Simulation summary

Task: estimate the GGA-PBEsol result for HfZrNb2Sn2 (I4mm).
Answer: K_0 137 GPa

Q: What does r²SCAN give for AlInN2 (P4/mmm, no. 123)?
A: The K_0 is 221 GPa.

Task: estimate the PET-OMAD-S (machine-learned potential) result for Ge2IrPd (Pmn2_1, no. 31).
Answer: K_0 164 GPa

Task: estimate the MACE-MPA-0 (machine-learned potential) result for Zr2SeS (Imma).
Answer: K_0 57 GPa

Task: estimate the MACE-MPA-0 (machine-learned potential) result for GaNZr3 (Cmcm, no. 63).
Answer: K_0 147 GPa

Task: estimate the MACE-MPA-0 (machine-learned potential) result for LiSe4TiV (Cm, no. 8).
Answer: K_0 34 GPa

Task: estimate the PET-MAD-S 1.6 (machine-learned potential) result for AlMg4Sn (P4/mmm, no. 123).
Answer: K_0 42 GPa

Task: estimate the SevenNet-l3i5 (machine-learned potential) result for AuPt2Sn6 (P-31m, no. 162).
Answer: K_0 75 GPa

Q: What does PET-OMat-S (machine-learned potential) give for Fe2Pt5Rh2 (Fmmm, no. 69)?
A: The K_0 is 82 GPa.

Task: estimate the PET-OMat-S (machine-learned potential) result for Ag2AlCuSc4 (R-3m, no. 166).
Answer: K_0 80 GPa

Q: What does HSE give for Co2AgAl3 (P4/mmm)?
A: The K_0 is 140 GPa.

Task: estimate the SevenNet-0 (machine-learned potential) result for Mg2Rh2Sr (I4/mmm, no. 139).
Answer: K_0 82 GPa

Q: What does GGA-PBEsol give for IrRhCo2 (I-4m2)?
A: The K_0 is 276 GPa.

Task: estimate the SevenNet-0 (machine-learned potential) result for In2IrMg4Ni (P-6m2, no. 187).
Answer: K_0 87 GPa

Task: estimate the GGA-PBEsol result for AsBa2GaSn (P2_1/m, no. 11).
Answer: K_0 29 GPa

Task: estimate the SOGGA result for Co3Ir3Ti2 (R-3m, no. 166).
Answer: K_0 288 GPa

Task: estimate the MACE-MPA-0 (machine-learned potential) result for C2MnSc2 (C2/m, no. 12).
Answer: K_0 121 GPa

Task: estimate the GGA-PBEsol result for Al2CoNi2 (R-3m, no. 166).
Answer: K_0 165 GPa

Q: What does r²SCAN give for Ge2Se8SiSn (C2, no. 5)?
A: The K_0 is 19 GPa.

Task: estimate the HSE result for AsBaCuOSr (Pm, no. 6).
Answer: K_0 56 GPa

Q: What does GGA-PBEsol give for PtSSeSnTe4Zr (Cm, no. 8)?
A: The K_0 is 37 GPa.

Task: estimate the HSE result for C4Nb2TaTi (P4/mmm, no. 123).
Answer: K_0 326 GPa

Q: What does HSE give for InMgSc2 (C2/m, no. 12)?
A: The K_0 is 63 GPa.

Q: What does GGA-PBEsol give for Cu4PdPt4 (I4/mmm, no. 139)?
A: The K_0 is 222 GPa.